A vacancy–boron defect pair (VSi–BSi) in 3C-SiC (F-43m, no. 216) (3C polytype, charge -1, spin 1, about Cs symmetry, nucleus: C with 1 B at 1.66 Å and 2 Si at 1.88 Å, 3.58 Å from the atom with the most spin) was studied in PBEsol on HSE06 geometries (remark: the ground state is unsure; may be spin-contaminated), where its isotropic ¹³C hyperfine coupling constant equals -8.16 MHz, its dipolar part of the ¹³C hyperfine interaction, (A∥ − A_iso)/2 equals -7.69 MHz and its net unpaired spin inside the atomic Voronoi polyhedron equals -0.174 electrons.

Within r2SCAN on HSE06 geometries, a tin–magnesium defect pair (SnC–MgC) in C (Fd-3m, no. 227) (charge +1, spin 1/2, about Cs symmetry, nucleus: C with 4 C at 1.52 to 1.55 Å, 4.76 Å from the atom with the most spin, mean of 2 alike) (remark: in a test radical the isotropic part was over 25% off the all-electron value) is found to have an isotropic ¹³C hyperfine coupling constant of 6.83 MHz and a dipolar part of the ¹³C hyperfine interaction, (A∥ − A_iso)/2 of 1.91 MHz.